crystal & space group & case & method & remark & result \\
\hline
ScHfCu & I4mm, #107 & (110) slab, 11.1 Å film & HSE06 & doubtful: it includes the strain energy of another functional's geometry & surface energy 1.4 J/m2 \\
VRu₃Si₂ & P4/mmm, #123 & - & PBEsol & doubtful & largest spin moment on one atom 0.147 μB \\
Ni₂AgCu₅ & Pmm2, #25 & (110) slab, 6.2 Å film & SevenNet-0 (machine-learned potential) & - & surface energy 1.3 J/m2 \\
Fe₂PtNi & I4/mmm, #139 & iron-site zinc, 1 in 16 & N12 & - & density of states within about 0.4 eV of the Fermi level 0.829 states/eV per atom; spin polarisation near the Fermi level -33.93 %; largest spin moment on one atom 2.638 μB \\
Zr2Sn3S5Se5 & P3m1 & I substituting for Se (site 5 of 5), 1 in 15 & optB88-vdW & - & calculated gap between filled and empty levels 0.000 eV \\
HfPdSi & Pnma, #62 & neutral hafnium monovacancy, 24-atom cell & PBEsol & - & calculated gap between filled and empty levels 0.000 eV \\
SnGe2Si4C3 & Cm & - & r2SCAN & - & mean distance from Sn to its nearest neighbour 2.251 Å; mean distance from Ge to its nearest neighbour 2.215 Å \\
Mg₃CdSe₄ & P4̄3m, #215 & neutral cadmium monovacancy, 32-atom cell & LDA & - & net spin moment of the cell 2 μB; largest spin moment on one atom 0.365 μB \\
TiPtTe4 & P-3m1 & - & r2SCAN+D3(BJ) & - & density of states within about 0.4 eV of the Fermi level 0.470 states/eV per atom \\
pyrite-type PdN2 & Pa-3 & neutral N vacancy, 48-atom cell, Pd-rich & r2SCAN & doubtful & formation energy 3.0 eV \\
AgCuZnSnSe4 & I-4 & Hf substituting for Sn, 1 in 4 & HSE06 & - & substitution energy -2.3 eV \\
SrAg₂Al₂ & I4/mmm, #139 & (100) slab, 6.5 Å film & PBEsol & - & work function 3.5 eV \\